DFT results

At the PBEsol+DMFT level, the neutral antimony vacancy in Ti6CoSb2 [#189] (27-site supercell) shows a largest lasting magnetic moment of any d shell in the paramagnetic regime of 0.279 μB and a maximum instantaneous local moment of a d shell of 1.711 μB.